SrMg3TiN4 (I41/a), V on Mg's site, site 16f at 0.02 0.41 0.06, in the growth that favours it most by r2SCAN with HSE06 band edges => formation energy with Fermi level at valence band top (charge -3) 12.40 eV
aluminium arsenide (AlAs), Be substituting for Al complexed with an Al vacancy defect by HSE06 (remark: the host may rearrange around Be_Al–v_Al(0); Be_Al–v_Al can rearrange into a lower defect; shallow levels aren't counted) => highest stable charge 0 e
Co2 Y3 (010) surface (Pnnm, #58), top layer Y, then Co, Y, Y and Co by r2SCAN => work function 2.45 eV
monoclinic HfO2 (P21/c), C on O's site next to La on Hf's site by PBE0 (remark: the host may rearrange around C_O–La_Hf(+5); C_O–La_Hf(+5) may not be converged; the host may rearrange around C_O(+6); C_O(+6) may not be converged) => binding energy (positive if they attract) (C_O(+6) + La_Hf(-1) → C_O–La_Hf(+5)) 2.05 eV
barium nickel tantalate (Ba3NiTa2O9) (P-3m1, #164), (10-11) surface, top layer half a layer of NiO2, then BaO, from the bulk band edges by HSE06 => electron affinity 1.35 eV
As4 Ba3 Zn2 (C2/m, #12), neutral Zn vacancy defect, at the Zn-rich extreme by r2SCAN+rVV10 => formation energy 1.65 eV
Ag2MgSnS4 (I-4), neutral Ag vacancy, site 2a at 0 0 0, Ag-rich by r2SCAN => formation energy 1.25 eV
ordered Ga0.5Al0.5Sb (I-42d, #122), Sb on the Al site, defect formation energy minimized over growth conditions by r2SCAN+rVV10 with HSE06 band edges (remark: further charges may be stable) => formation energy with Fermi level at valence band top (charge +2) 0.52 eV, formation energy with Fermi level at valence band top (charge +1) 0.88 eV, formation energy with Fermi level at valence band top (charge 0) 1.72 eV, formation energy with Fermi level at valence band top (charge -1) 3.00 eV, formation energy with Fermi level at valence band top (charge -2) 4.25 eV, formation energy with Fermi level at valence band top (charge -3) 6.12 eV
Ga4 O9 Sr3 (P-1, #2), La substituting for Sr, 2i, frac. coords. 0.06 0.05 0.19, growth conditions minimizing the defect's E_form by r2SCAN with HSE06 band edges (remark: further charges may be stable) => formation energy with Fermi level at valence band top (charge +1) -3.29 eV
Ag1 Cd1 Cu1 Ge1 Se4 (I-4, #82), Ag on the Cd site, defect formation energy minimized over growth conditions by r2SCAN+rVV10 with HSE06 band edges => formation energy with Fermi level in mid gap 0.34 eV
ordered In0.75Ga0.25P (100) surface (P-43m, #215), top layer half a layer of In, then 2 P by r2SCAN => surface energy 1.03 J/m²
Ba1 Bi1 F1 Mg1 (P4/nmm, #129), Nd substituting for Ba, defect formation energy minimized over growth conditions by r2SCAN+rVV10 with HSE06 band edges => formation energy with Fermi level at valence band top (charge +1) -0.32 eV, formation energy with Fermi level at valence band top (charge 0) 1.16 eV
lanthanum lutetium oxide (LaLuO3) (Pnma, #62) by r2SCAN => energy above hull 0.0 meV/atom, cohesive energy 7.14 eV/atom, density 8.21 g/cm³
Sc0.5Cr0.5N (Fm-3m, #225), random-alloy phase by r2SCAN => formation energy -1.49 eV per atom
Ca2 P2 S6 (P21/c, #14), F substituting for S, 4e (0.08, 0.19, 0.93) by HSE06 => transition level above valence band (+1/-1) 1.95 eV, transition level below conduction band (+1/-1) 2.27 eV
Sc2PdAg (P4/mmm), (100) surface, ending in 2 Sc over PdAg by r2SCAN => work function 3.38 eV